Calculations on Pb_Al in luzonite Ga₀.₇₅Al₀.₂₅As (space group No. 215) (ordered compound, μi set to the pure elements) with r²SCAN with HSE06 band edges (remark: not checked against measurements) yield a defect formation energy with EF halfway between the VBM and CBM of 2.03 eV and a stable charge state q at midgap EF of 1 e. Calculations on an O atom (bonded to 2 Si at 1.61 to 1.65 Å with an angle of 138°; 4.7 Å from the defect's centre; 1.0 Å into the amorphous SiO2 from the Si0.75Ge0.25/SiO2 interface at the channel's upper face) at an O vacancy with added 2 F (charge 0; 0.2 Å into the Si0.75Ge0.25 from the Si0.75Ge0.25/SiO2 interface at the channel's upper face) in a stack of HfO₂/SiO₂ dielectric stack on the (001) surface of Si₀.₇₅Ge₀.₂₅ constrained in plane to the Si lattice constant with PBEsol ΔSCF on HSE06 geometries (remark: atoms' shifts narrowly missed their lab check; one small model of the interface; the alloy is an ordered stand-in) yield a ΔEB(O 1s) relative to the average inside the defect-free amorphous SiO₂ on the upper channel surface of -0.83 eV, an O 1s initial-state shift relative to the mean line in the amorphous SiO₂ atop the channel, without the defect of -0.36 eV and a ΔEFS(O 1s) relative to the mean line in defect-free amorphous SiO₂ on the channel's upper face of -0.47 eV. With HSE06 hybrid DFT, we obtain for Mg_Hf near the a-HfO₂/a-InGaZn₄O₇ interface (distance to interface 1 = 0.7 Å, in a-HfO₂, O coordination number 5) (remark: one site in one model; involves a charge at which the stack's own anions bond to each other; not converged with the cell's size; this method missed its lab check) a (0/-2) charge transition level above the a-HfO₂ VBM of 1.42 eV and an EC − Et (0/-2, a-HfO₂) of 4.13 eV. With PW6B95-D3(BJ)//ωB97X-D3(BJ), we obtain for an intermediate in the formation of Ta(OH)₄I and HI from Ta(OH)₃I₂ and H₂O by vapor-phase protonolysis (spin singlet, having only the reactant's H-O and the product's Ta-O among the reacting bonds) (remark: not checked against measurements) an enthalpy relative to the separated reactants at 298 K of -18.8 kJ mol⁻¹. With HSE06 hybrid DFT, we obtain for the P_N–F_N pair in GaN (charge +1, spin 1/2, about C1 symmetry, nucleus: Ga with 2 N at 1.92 Å and 1 P at 2.23 Å, with the most spin) (remark: this charge is never the stable one; the isotropic part lacks core polarization) a ⁶⁹Ga isotropic hyperfine coupling of 1272 MHz and a ⁶⁹Ga anisotropic hyperfine parameter b (A∥ = a + 2b) of 83.1 MHz. Calculations on the B_Si substitution at a Si dangling-bond site with two N and one O neighbours, near the Si₂N₂O/Si(001) interface (3.5 Å into the a-Si₂N₂O from interface 1) with r2SCAN meta-GGA (remark: one site in one model; shallow levels aren't counted) yield a stable charge state throughout the Si band gap of 0.00 e. Calculations on Al on Zr's site next to interstitial F in monoclinic ZrO2 (space group P21/c) (charge -1, spin 1/2, about C1 symmetry, nucleus: Zr with 7 O at 2.09 to 2.29 Å and 1 F at 2.15 Å, 2.21 Å from the atom with the most spin) with HSE06 hybrid DFT (remark: this charge is never the stable one) yield a quadrupole interaction constant eQV_zz/h for zirconium-91 of -27.3 MHz, an asymmetry parameter η of 0.66, a local spin population from Voronoi analysis of -0.015 electrons, a Ns↑ − Ns↓ in the atom's PAW sphere of -0.003 electrons, a p contribution to the site's PAW-sphere spin magnetisation of -0.001 electrons and a Nd↑ − Nd↓ in the atom's PAW sphere of -0.011 electrons. With optB88-vdW//rev-vdW-DF2, we obtain for Co(Me-amd)2 adsorbed on Co/Si-terminated CoSi(100) precovered with 10.2 H per nm² (1.56 nm² cell, Me-amd: N,N'-dimethylacetamidinate) (remark: the same calculation in rev-vdW-DF2 missed its lab check on clean surfaces) a binding energy to the surface (negative if bound) of -3.27 eV and a change in E_ads with respect to the pristine surface (positive = less strongly bound) of 1.62 eV. With TASK, we obtain for interstitial Si near the interface of SiO2 on Si(001) (model 3) (2.3 Å inward from interface 1 in amorphous SiO₂, bonded to 2 O + 2 Si at q = +2 and to 3 Si at q = -2) (remark: one site in one model; one charge is only metastable; includes a wider rearrangement of the stack; the defect moves or rebonds away from this site; its depth differs with its charge; the same calculation in HSE06 missed its lab check) a +2/+1 CTL with respect to the VBM of Si of -0.19 eV. With DFT (PBEsol), we obtain for the band of the bend of OH bonded to Si (the highest in wavenumber of 3 such; one mode per cell) at the reacting site before the step O-H* + SiH3(NiPr2) → O-SiH3* + HNiPr2 on a-SiO₂ (4.1 OH/nm²) (A_cell = 1.5 nm²) (remark: not checked against measurements; one small patch, and a learned potential made the glass; rough, from few k-points) a total in-plane IR intensity per cell (both components added) of 210 km/mol. Calculations on substitutional P on the Ru site in amorphous Ru₅₀Zr₅₀ (unweighted average over sites) with r2SCAN meta-GGA (remark: not checked against measurements; a learned potential made the glass; sites were chosen for an easy hop of the host's atom) yield an impurity–vacancy binding energy with a neighboring V_Ru (positive values mean attraction) of 0.25 eV and an activation barrier for a jump into an adjacent vacant Ru site of 0.90 eV. With PW6B95-D3(BJ)//ωB97X-D3(BJ), we obtain for the product-side complex along the gas-phase abstraction path from Hf(CH₃O)₄ + OH to Hf(CH₃O)₃(HCHO) + H₂O (calculated as a doublet) (remark: not checked against measurements) an enthalpy relative to the separated reactants at 298 K of -146.0 kJ mol⁻¹. With r²SCAN ΔSCF on r²SCAN+rVV10 geometries, we obtain for an O atom (in C3H8AlO2; bonded to C and Al; accepting an H bond from O) of the adsorbed product of the step O-AlMe(OiPr)* + H2O → O-Al(OH)(OiPr)* + CH4 (earlier: AlMe2(OiPr) monomer binds at O-H and loses Me as CH4) on (0001)-oriented α-Al₂O₃ with its surface hydroxylated to 15.3 bridging OH per nm² (θ = 0.73 nm⁻²) (remark: not checked against measurements; the product may have lower forms) a final-state (screening) part of the O 1s shift (relative to O bonded to C and Al in gaseous AlMe2(OiPr)) of -0.85 eV. With r²SCAN on HSE06 geometries, we obtain for Rh_Hf in ordered Hf₀.₅Zr₀.₅O₂ (space group No. 7) (polar orthorhombic phase, Hf and Zr in alternate (001) planes, charge -2, spin 1/2, about C1 symmetry, nucleus: Zr with 7 O at 1.96 to 2.29 Å, 3.49 Å from the atom with the most spin) a local spin population from Voronoi analysis of 0.005 electrons. With r²SCAN+rVV10, we obtain for an NbOI2-type monolayer of NbOClI (Cl above, I below) (relaxed from a polar start) (remark: not checked against measurements) a calculated band gap of 1.04 eV. Calculations on nitrogen on the oxygen site with added hydrogen near the interface of a-Al₂O₃ on a-In₃GaZn₂O₈ (2.4 Å into the a-In₃GaZn₂O₈ from interface 1) with HSE06 hybrid DFT (remark: one site in one model; includes a wider rearrangement of the stack; its depth differs with its charge; the passivant doesn't stay bonded at the defect; not checked against measurements) yield a binding energy Eb referenced to an isolated H atom, positive for a bound state, with the defect charge unchanged at +5 of 2.97 eV, a dissociation energy for release of a free H atom, EF = E_VBM of a-In₃GaZn₂O₈ of 4.21 eV and a H binding energy with EF at midgap of a-In₃GaZn₂O₈ (free-atom reference, positive = bound) of 3.08 eV.